| Crystal | Symmetry | Case | Method | Remark | Result |
|---|---|---|---|---|---|
| IrO4Sr(0 0 1) surface | #15 | outermost layer O, subsurface O and SrIr | DFT-r2SCAN | - | displacement of surface oxygen atoms away from the middle of the slab 0.37 angstrom |
| MgZnSe2 | Cm | N on Se's site, site 2a at 0.44 0 0.8, in the growth that favours it most | r2SCAN+rVV10 with HSE06 band edges | further charges may be stable | defect formation energy E^f for a mid-gap Fermi level 1.49 eV |
| HgTe2Zn(1 0 0) surface | #26 | outermost layer ZnTe, subsurface HgTe, from the bulk band edges | DFT-HSE06 | - | EA 4.33 eV |
| MgO15V6(1 0 0) surface | #8 | outermost layer O, subsurface O, V and O | DFT-r2SCAN | - | work function 5.15 eV |